Simulation summary

## ScPdH3 in Cmcm
r²SCAN results
net spin moment: 0.0 μB per atom